DFT results

a-In-Zn-O (cation ratio In:Zn = 1:1), O atom (bonded to 1 In and 3 Zn; 3.39 Å from the defect) at interstitial H (charge +1; as a hydroxyl; nearest metals In at 2.6 Å, Zn at 2.6 Å, In at 2.6 Å, In at 2.7 Å and In at 3.2 Å) by DFT-r2SCAN (remark: not checked against measurements; a learned potential made the glass; without the cell's charged background, about 0.2 eV higher per unit of positive charge; with the core hole its sign may differ) -> initial-state oxygen 1s core-electron binding energy minus its mean value in the film without defects 0.12 eV, initial-state O 1s core-level binding energy shift relative to the same atom in the defect-free structure -0.09 eV
aqueous-phase oxidation of the Ge-Ge bond of GeH(GeH3)(SiH3)-GeH3 (SiGe cluster model) by PAA, microsolvated by 3 additional waters, 1 mol/L etchant, concerted oxidation by ωB97M-V/C-PCM//B3LYP-D4 (remark: this method missed its lab check; the change with temperature is unreliable; B3LYP-D4 and ωB97M-V disagree, so the saddle may be misplaced; probably too high, as this functional overestimates saddles with a long O-O bond; ωB97M-V's barriers for Ge and SiGe are far above those from measured etch rates) -> log10 of the per-bond transition state theory rate in s⁻¹ at 80 °C in 1 M etchant -12.7
the first transition state in the aqueous cleavage of the Zn-O bond of Zn(OH)(H2O)2-OSn(OH)3 (a cluster model of an oxide of In, Ga, Zn or Sn, such as IGZO or ITO) by HF, 3 further explicit waters, etchant at 1 mol/L, a path on which the metal first binds the new group; at this point: Zn-F forms by B3LYP-D4/C-PCM -> imaginary frequency (absolute value) 108 cm^-1
fluorinated rutile SnO2(110), with 9.3 F per nm², reaction Sn* + 4 F* + 2 HI(g) → Sn vacancy + SnF2I2(g) + 2 HF(g) at a top Sn atom (originally bonded to 5 O and 1 F), 1.29 nm² cell by ωB97M-V//r²SCAN+rVV10 (remark: r2SCAN+rVV10 missed its lab check on which materials etch; sensitive to the slab's thickness) -> ΔE_overall per atom removed 4.58 eV
the aqueous cleavage of the Si-C bond of Si(OH)3-CH3 (a cluster model of a low-k organosilicate) by F⁻, 2 further explicit waters, etchant at 1 mol/L, associative path by LC-ωPBE-D3(BJ)/SMD//B3LYP-D4 (remark: this method missed its lab check; the change with temperature is unreliable) -> log10 of the per-bond transition state theory rate in s⁻¹ at 80 °C in 1 M etchant -12.1
tetragonal (P42/nmc) HfO2 with Y on 12.5% of the cation sites and compensating vacancies on 3.12% of the O sites, clamped to the polar phase's (111) plane at -2% biaxial strain, in its own lowest orientation, one quasi-random Hf28Y4O62 cell by DFT-r2SCAN (remark: not checked against measurements; the tetragonal cell is distorted, and is tetragonal only on average) -> one third of the trace of the optical dielectric tensor 4.61
α-Al2O3(0001) (hydroxylated, bridging OH: 15.3 nm⁻²), band of the Si-O stretch of O bonded to two Al and Si (one mode per cell) at the reacting site after the step O-H* + Si(nPr)Cl3 → O-Si(nPr)Cl2* + HCl, computational cell 1.4 nm² in area by r²SCAN+rVV10 (remark: not checked against measurements; the product may have lower forms) -> infrared intensity I⊥ (per cell, field perpendicular to the surface plane) 140 km/mol
reaction AlH(EtCp)* → AlH* + (EtCp)* on Al/Ru-terminated RuAl(110) by harmonic transition-state theory on optB88-vdW//rev-vdW-DF2 (remark: the same calculation in rev-vdW-DF2 missed its lab check on barriers) -> log₁₀(k_−1/s⁻¹), reverse step, per site with θ = 1 for each reacting adsorbate, T = 300 °C 8.7
Ru(Me-amd)2(CO)2 adsorbed on Ru(0001) precovered with 3.8 NH per nm², 1.59 nm² cell, Me-amd: N,N'-dimethylacetamidinate by optB88-vdW//rev-vdW-DF2 (remark: the same calculation in rev-vdW-DF2 missed its lab check on clean surfaces) -> ΔE_ads (negative for stable adsorption) -3.62 eV, ΔE_ads relative to the clean surface (positive = weaker adsorption) 0.99 eV
alpha-cristobalite SiO2 (101) surface carrying 4.9 × 10¹⁴ single silanols/cm², band of the antisymmetric C-H stretch of CH3 bonded to Si (6 modes per cell) at the reacting site before the step O-SiMe3* + AlCl3 → O-AlCl2* + SiMe3Cl (earlier: SiMe3(NMe2) binds at O-H and loses NMe2 as HNMe2), computational cell 1.6 nm² in area by DFT-PBEsol (remark: not checked against measurements; rough, from few k-points) -> per-cell infrared absorption intensity summed over x and y in the surface plane 15 km/mol
In dangling bond (back-bonded to two As and one O) near the Al2O3/In-terminated InAs(001) interface, 0.7 Å into the InAs from interface 2, the lower cation-terminated (001) face of InAs against Al2O3, total charge +1, reaction: In-H + H in a bond of the channel → bare In + H2 by r²SCAN + harmonic transition-state theory (remark: one path at one site in one model; only H's modes are counted; no tunnelling; not checked against measurements) -> kH/kD for the forward reaction at 125 °C 2.3, kH/kD for the forward reaction at 400 °C 1.8, hydrogen-to-deuterium isotope effect on the backward reaction rate at 125 °C 4.0, hydrogen-to-deuterium isotope effect on the backward reaction rate at 400 °C 2.6
bare (-111) surface of monoclinic ZrO2, Cl atom (bonded to Al) of intact adsorbed AlCl3, coverage 0.75 × 10¹⁴ cm⁻² by HSE06 ΔSCF on r²SCAN+rVV10 geometries (remark: not checked against measurements; at best metastable, as a reacted form is lower) -> Cl 2p3/2 binding energy shift relative to Cl bonded to Al in gas-phase AlCl3 -2.40 eV